DFT results

- HoIr (Pm-3m): r2SCAN (remark: 4f levels left out) Fermi-level DOS including spin-orbit effects 0.30 per eV per atom
- Fe3Pt13 (Amm2): r2SCAN Fermi-level DOS including spin-orbit effects 0.81 per eV per atom, E_coh (SOC) 5.18 eV/atom
- ScFeRh2Sb2 (Pmn21): r2SCAN Fermi-level DOS including spin-orbit effects 0.33 per eV per atom
- Mg8Pt2Au (Immm): r2SCAN Fermi-level DOS including spin-orbit effects 0.32 per eV per atom
- Y4Pt5Cu (C2/m): r2SCAN Fermi-level DOS including spin-orbit effects 0.43 per eV per atom, E_coh (SOC) 5.73 eV/atom
- SrIrB (Cmce): r2SCAN Fermi-level DOS including spin-orbit effects 0.29 per eV per atom
- Ca2Pd3AuSn4 (P-4m2): r2SCAN Fermi-level DOS including spin-orbit effects 0.40 per eV per atom
- LaRhPtAl2 (P4/nmm): r2SCAN Fermi-level DOS including spin-orbit effects 0.48 per eV per atom, E_coh (SOC) 5.40 eV/atom
- Sc3Mg3PdAu2 (P-62m): r2SCAN Fermi-level DOS including spin-orbit effects 0.91 per eV per atom
- Ti3Rh2Ir (P4/mmm): r2SCAN Fermi-level DOS including spin-orbit effects 0.72 per eV per atom, E_coh (SOC) 5.98 eV/atom
- AuZn5 (Cm): r2SCAN Fermi-level DOS including spin-orbit effects 0.18 per eV per atom
- Sr2Ag4BiSb3 (P-4m2): r2SCAN+rVV10 Fermi-level DOS including spin-orbit effects 0.25 per eV per atom
- Hg7CdH12 (P-1): r2SCAN Fermi-level DOS including spin-orbit effects 0.02 per eV per atom
- Cu2AgAu2Zn2 (C2/m): r2SCAN Fermi-level DOS including spin-orbit effects 0.24 per eV per atom
- FePt6Sn (P4/mmm): r2SCAN Fermi-level DOS including spin-orbit effects 0.45 per eV per atom
- LiAcCrH6 (P-6m2): r2SCAN Fermi-level DOS including spin-orbit effects 0.12 per eV per atom
- CaNi6Sb4 (P-6m2): r2SCAN Fermi-level DOS including spin-orbit effects 0.46 per eV per atom
- Y6As3TeSe2 (C2/m): r2SCAN+rVV10 Fermi-level DOS including spin-orbit effects 0.35 per eV per atom
- skutterudite iron triantimonide: r2SCAN Fermi-level DOS including spin-orbit effects 0.17 per eV per atom
- PdSn4As2 (C2/m): r2SCAN+rVV10 Fermi-level DOS including spin-orbit effects 0.24 per eV per atom
- HfZrTiAl (I-4m2): r2SCAN Fermi-level DOS including spin-orbit effects 1.12 per eV per atom, E_coh (SOC) 5.19 eV/atom
- CrNi3Pt12 (P4/mmm): r2SCAN Fermi-level DOS including spin-orbit effects 1.27 per eV per atom, E_coh (SOC) 5.08 eV/atom
- Sr2NiAu (Amm2): r2SCAN Fermi-level DOS including spin-orbit effects 0.47 per eV per atom
- Ca2Pd5Au5 (Pmmm): r2SCAN Fermi-level DOS including spin-orbit effects 0.36 per eV per atom
- AuSbTe2 (R-3m): r2SCAN+rVV10 Fermi-level DOS including spin-orbit effects 0.33 per eV per atom
- Ra5SnI5 (C2/m): r2SCAN+rVV10 Fermi-level DOS including spin-orbit effects 0.37 per eV per atom
- SrAuGe (P63/mmc): r2SCAN Fermi-level DOS including spin-orbit effects 0.46 per eV per atom
- YSc2Te4 (C2/m): r2SCAN+rVV10 Fermi-level DOS including spin-orbit effects 0.51 per eV per atom
- KAg2SbBr8 (P-1): r2SCAN+rVV10 Fermi-level DOS including spin-orbit effects 0.32 per eV per atom
- YNi2Sn3 (I4/mmm): r2SCAN Fermi-level DOS including spin-orbit effects 0.47 per eV per atom
- Pd4SnTe5 (C2/m): r2SCAN+rVV10 Fermi-level DOS including spin-orbit effects 0.46 per eV per atom
- Ba2Au3Sn4Ge (P-4m2): r2SCAN Fermi-level DOS including spin-orbit effects 0.42 per eV per atom